PBEsol on rescaled r²SCAN geometries gives He at a vacancy trap on the Ir sublattice of IrO2 in P42/mnm (nearest neighbors of He: 6 O) (remark: not checked against measurements) a ZPE-uncorrected E_bind(He_i–vacancy) with attraction taken as positive of 1.02 eV and a zero-point-corrected vacancy binding energy E_bind of interstitial He (ZPE from r2SCAN, positive when binding is favorable) of 1.03 eV.
r²SCAN predicts that He trapped at a vacancy of Zr in ZrSi2 in Cmcm (He next to 10 Si) (remark: not checked against measurements) has a ZPE-uncorrected E_bind(He_i–vacancy) with attraction taken as positive of 2.32 eV and an E_b of interstitial He to the vacancy (with ZPE, E_b > 0 for attraction) of 2.36 eV.